AlMe3 adsorbed on Ge(111), with one H on each top Ge atom, coverage 0.80 per nm², intact by rev-vdW-DF2//r²SCAN+rVV10 (remark: not checked against measurements) → adsorption energy with respect to half a free trimethylaluminum dimer 0.01 eV